Simulation summary

Cr2 Fe3 O24 P6 Ti1 [P1] / r2SCAN+U / elastic stiffness constant C44: 53.1 GPa / elastic stiffness constant C55: 51.4 GPa / elastic stiffness constant C66: 57.9 GPa / elastic stiffness constant C14: 7.4 GPa / elastic stiffness constant C15: -3.8 GPa / elastic stiffness constant C16: 1.8 GPa